DFT results

Q: What does r2SCAN+rVV10 give for the reaction O-H* + GeCl4 + pyridine → O-GeCl3* + pyridine·HCl (first ligand exchange) on (101)-oriented alpha-cristobalite SiO2 with a silanol number of 4.9 OH/nm2 (all single silanols) (1.63 nm² supercell)?
A: The theoretical thin-slab band gap with surface states for the starting surface is 6.71 eV and the theoretical HOMO–LUMO gap of the thin slab after reaction (including surface states, any gaseous by-product removed) is 4.72 eV.

Q: What does r2SCAN+rVV10 give for the reaction F* + H* → HF(g) (recombinative desorption) at the two atoms of one dimer (Si-F and Si-H) on otherwise saturated Cl/Si(001)-(2×1) surface (2.36 nm² supercell) (remark: its k-points omit Γ, so the gap may be too wide; the saddle may be that of another motion)?
A: The theoretical E_gap (thin slab, incl. surface states, TS) is 1.47 eV.

Q: What does HSE06-D3(BJ)//r2SCAN+rVV10 give for the reaction N-GaMe2* + NH3 + NH3 → N-GaMe(NH2)* + CH4 + NH3 (co-reactant's ligand exchange; following N-H* + GaMe3 → N-GaMe2* + CH4; the grafted Ga is bonded to one N and one NH2 of the surface) on β-Si3N4(0001) with NH2 at 6.0 × 10¹⁴ cm⁻² and NH at 6.0 × 10¹⁴ cm⁻² (1.50 nm² supercell)?
A: The theoretical thin-slab band gap with surface states for the starting surface is 4.33 eV, the vacuum-referenced highest occupied level of the unreacted slab is -5.23 eV, the slab ε_LUMO referenced to the vacuum level (before reaction) is -0.90 eV and the theoretical E_gap (thin slab, incl. surface states, TS) is 3.75 eV.

Task: estimate the HSE06-D3(BJ)//r2SCAN+rVV10 result for the reaction Ga(CH3)2* → GaCH3* + CH3* (decomposition of an adsorbed fragment; the group's CH3 moves to a surface Ga atom that is bonded to its site, and its Ga atom bonds to a surface Ga atom that is bonded to its site) at two bonded surface atoms (Ga-CH3 and P-Ga(CH3)2) on (110) surface of GaP, otherwise clean (1.25 nm² supercell) (remark: its k-points omit Γ, so the gap may be too wide).
Answer: theoretical thin-slab band gap with surface states for the starting surface 2.39 eV, vacuum-referenced highest occupied level of the unreacted slab -5.55 eV, slab ε_LUMO referenced to the vacuum level (before reaction) -3.16 eV, theoretical E_gap (thin slab, incl. surface states, TS) 2.36 eV and theoretical thin-slab band gap including surface states with the products adsorbed 2.36 eV

Q: What does HSE06-D3(BJ)//r2SCAN+rVV10 give for the reaction OH* + HCOOH → O2CH* + H2O (surface group's replacement) on OH-functionalized amorphous InGaZnO4 (6.9 groups/nm²) (1.16 nm² supercell) (remark: one patch of a glass that a learned potential made)?
A: The theoretical thin-slab band gap with surface states for the starting surface is 3.01 eV, the vacuum-referenced highest occupied level of the unreacted slab is -6.69 eV, the slab ε_LUMO referenced to the vacuum level (before reaction) is -3.68 eV, the theoretical HOMO–LUMO gap of the thin slab after reaction (including surface states, any gaseous by-product removed) is 2.96 eV, the E_HOMO − E_vac of the slab after the reaction step with any gaseous product removed is -6.49 eV and the E_LUMO of the reacted slab vs. vacuum (any gas-phase product removed) is -3.53 eV.

Q: What does HSE06-D3(BJ)//r2SCAN+rVV10 give for the etch step (*Ge)GeF3 + H2O(g) → *GeH + GeF3(OH)(g) (H2O breaking the last Ge-Ge back bond; once the site has reacted with 2 F2) on Ge(100)-(2×1):F with one F per dimer atom (1.28 nm² surface cell) (remark: its k-points omit Γ, so the gap may be too wide; other bonds change too; the saddle covers only a later part of the step)?
A: The theoretical electronic gap of the thin slab model at the TS geometry, counting surface states is 1.81 eV.

Q: What does HSE06-D3(BJ)//r2SCAN+rVV10 give for the etch step H(g) → H (on the site's neighbour Si), with the surface's Ge-Si parted (the first reaction of H• near the Ge-Si back bond of (*Si)2(*SiCl)GeCl) on chlorine-passivated Si0.5Ge0.5(100)-2×1 surface with a single Cl bonded to every dimer atom (near the site: one Si that starts bonded to Si at 2.34, Ge at 2.39, Ge at 2.40 and Ge at 2.40 Å, 1.22 nm² cell) (remark: its k-points omit Γ, so the gap may be too wide; one random arrangement of the alloy; the saddle may be that of another motion)?
A: The theoretical electronic gap of the thin slab model at the TS geometry, counting surface states is 1.89 eV.